First-principles data

| Crystal | Case | Functional | Remark | Out-of-plane polar cation-anion offset in cation plane 2 [Å] | Out-of-plane polar cation-anion offset in cation plane 3 [Å] | Out-of-plane polar cation-anion offset in cation plane 4 [Å] | Out-of-plane polar cation-anion offset in cation plane 5 [Å] | Out-of-plane polar cation-anion offset in cation plane 6 [Å] | Out-of-plane polar cation-anion offset in cation plane 7 [Å] |
|---|---|---|---|---|---|---|---|---|---|
| ferroelectric o-phase (Pca21) Hf0.5Zr0.5O2 (001) layer between two grounded Ta-terminated TaN (111) contacts | 8 cation planes thick, ordered alloy, rock-salt TaN strained to fit the film, abrupt single-domain model, polarization counted from cubic fluorite, polarized from bottom to top, with one O moved from the film's outermost layer into the electrode at the bottom interface, one per 79 Å², neutral cell, planes counted from the interface that the polarization points away from | r2SCAN+rVV10 | not checked against measurements; an electrode reconstructed; the defect is spread over several sites | 0.31 | 0.32 | 0.32 | 0.33 | 0.33 | 0.32 |